Simulation summary

freestanding HfO2 membrane with (112) faces and 8 cation layers, derived from the tetragonal P42/nmc polymorph, planes indexed using lattice constants 3.6, 3.6, 5.2 Å, after adsorption of 2 H2O on each face of the 36 Å² cell | r²SCAN+rVV10 (remark: not checked against measurements; it may have no barrier to the lower form; only metastable) | relative change in interlayer spacing from the bulk value for cation layers 1 and 2 (layer 1 at the surface, mean of the two faces) -7.5 % | relative change in interlayer spacing from the bulk value for cation layers 2 and 3 (layer 1 at the surface, mean of the two faces) 3.5 % | relative change in interlayer spacing from the bulk value for cation layers 3 and 4 (layer 1 at the surface, mean of the two faces) -0.2 % | relative change in interlayer spacing from the bulk value for cation layers 4 and 5 (layer 1 at the surface, mean of the two faces) 0.1 %
vacuum-separated ZrO2 (100) slab containing 6 cation planes and constructed from the non-centrosymmetric orthorhombic structure (space group Pca2_1), polar axis along c, each face with 1 × (2 N substituted for 3 O) per 26 Å² surface cell | r²SCAN+rVV10 (remark: not checked against measurements) | cation interlayer relaxation Δd_1,2 vs. bulk (counted from the higher-E_vac surface) -7.1 % | cation interlayer relaxation Δd_2,3 vs. bulk (counted from the higher-E_vac surface) -0.9 % | cation interlayer relaxation Δd_3,4 vs. bulk (counted from the higher-E_vac surface) -0.1 % | cation interlayer relaxation Δd_4,5 vs. bulk (counted from the higher-E_vac surface) -0.9 % | cation interlayer relaxation Δd_5,6 vs. bulk (counted from the higher-E_vac surface) -7.2 %